compound, symmetry, method, elastic constant C33 [GPa], elastic constant C44 [GPa], Poisson's ratio (Hill average), longitudinal speed of sound in a polycrystal [km/s], transverse speed of sound in a polycrystal [km/s], elastic Debye temperature [K]
Ru1 V5 W4, P4/mmm, GGA-PBEsol, 449.5, 72.80, 0.343, 5.512, 2.695, 374.2